DFT results

| Formula | System | Functional | Remark | Result |
|---|---|---|---|---|
| Si (Fd-3m) with Ti on 3.12% of the Si sites (1.5×10²¹ cm⁻³) | periodic array of neutral dopants, at the undoped r2SCAN lattice, no spin-orbit coupling | r2SCAN | not checked against measurements | doping-induced energy shift of the bottom level of the split CB edge manifold -0.196 eV; spectral weight (split conduction band edge, lowest level) 52 %; conduction band edge shift ΔE$_{c}$ on doping (second-lowest split level) 0.343 eV; CB-edge spectral weight in the 2nd-lowest split level 21 %; change in energy on doping of the third-lowest component of the split conduction band edge 0.730 eV; w$_{3}$ of the split conduction band minimum 15 % |
| heavily oxygen-doped BAs (F-43m, 2.3×10²¹ dopant atoms/cm³ on 6.25% of the arsenic sites) | ordered uncharged dopants of point symmetry mm2, r2SCAN-optimized lattice of the undoped material, spin-orbit effects ignored | TASK on r2SCAN geometries | not checked against measurements; the conduction band edge is ill-defined | dopant-induced shift of the lowest split conduction-band-edge level in the minority spin channel -0.258 eV; spectral weight, lowest split CBM level (minority spin) 45 %; doping-induced energy shift of the second-lowest CBM sublevel, minority spin 0.523 eV; minority-spin spectral weight of the second-lowest level of the split conduction band edge 8 %; minority-spin doping-induced shift of the third-lowest split conduction band edge level 0.683 eV; percentage spectral weight of the third-lowest split CBM level, minority-spin channel 36 % |